First-principles data

w-aluminum nitride, Ti_{Al}-C_{N} complex, charge +1, spin 1/2, about C3v symmetry, nucleus: N with 4 Al at 1.89 to 1.90 Å, 3.0 Å from the atom with the most spin, mean of 3 alike | r²SCAN on HSE06 geometries (remark: in a test radical the isotropic part was over 25% off the all-electron value) | isotropic part of the nitrogen-14 hyperfine tensor: 5.32 MHz | dipolar hyperfine coupling T of ¹⁴N (A∥ = A_iso + 2T): 3.13 MHz